Computed values

Crystal	Symmetry	System	Method	Average DOS within approximately ±0.2 eV of the Fermi level [states/eV per atom]
monoclinic PbSnSr₂Si	Pm	+2.4% equibiaxial strain in (010)	SCAN+rVV10	0.469